{"formula": "(100)-oriented orthorhombic Pt5 Sn1 surface", "sg": "Cmmm", "case": "10.0 Å film", "xc": "PBEsol", "density of states within about 0.2 eV of the Fermi energy [states/eV per atom]": 0.752}
{"formula": "(110)-oriented tetragonal Ag1 Pd2 V1 surface", "sg": "P4/mmm", "case": "3.9 Å film", "xc": "PBEsol", "density of states within about 0.2 eV of the Fermi energy [states/eV per atom]": 1.012, "electron spin polarization in an energy window around EF [%]": -6.64, "highest spin magnetic moment among all atomic sites [μ_B]": 1.172}